r2SCAN meta-GGA run on LiTlPbO4 (space group Imma), (110) surface finished: ionization potential (IP) = 6.23 eV
r2SCAN meta-GGA run on Gd3Si2O8Br (100) (space group No. 46) finished: ionization potential (IP) = 6.02 eV
r2SCAN meta-GGA run on CdGaSbS (010) (space group No. 29) finished: ionization potential (IP) = 4.99 eV
r2SCAN meta-GGA run on K2MnCr2S6 (space group C2/m), (001) surface finished: ionization potential (IP) = 1.44 eV
r2SCAN meta-GGA run on Mg2HfO4 (100) (space group No. 12) finished: ionization potential (IP) = 6.58 eV
r2SCAN meta-GGA run on marcasite-type RuTe2 (101) (space group No. 58) finished: ionization potential (IP) = 4.82 eV
r2SCAN meta-GGA run on Sr9Cu2Zn4O14 (100) (space group No. 12) finished: ionization potential (IP) = 3.33 eV
r2SCAN+rVV10 run on DyHCl2 (001) (space group No. 11) (remark: 4f levels left out) finished: ionization potential (IP) = 7.44 eV
r2SCAN+rVV10 run on YInO3 (11-20) (space group No. 185) finished: ionization potential (IP) = 5.99 eV
r2SCAN+rVV10 run on InAlSe3 (11-20) (space group No. 169) finished: ionization potential (IP) = 6.07 eV
r2SCAN+rVV10 run on RbCuBr2 (130) (space group No. 63) finished: ionization potential (IP) = 4.08 eV
r2SCAN+rVV10 run on CaNdAlO4 (010) (space group No. 63) (remark: 4f levels left out) finished: ionization potential (IP) = 4.76 eV